Computed values

Calculations on Mn(C2H7NO)(OH)(H2O)3⁺ (aq) (octahedral, sextet, ligand bound by 1 alcohol OH and 1 amine N, protonated at coordinated alcohol O; ligand, in any protonation state: ethanolamine) with ωB97M-V/SMD//B3LYP-D4 with no outer waters yield an intrinsic atomic orbital charge on Mn of 1.42 e, an intrinsic atomic orbital charge on the ethanolamine ligand of 0.18 e, a mean intrinsic atomic orbital charge per water ligand of 0.07 e, an intrinsic atomic orbital charge on the hydroxide ligand of -0.80 e, an intrinsic atomic orbital charge on the most positive H of 0.429 e and a spin population on Mn of 4.79.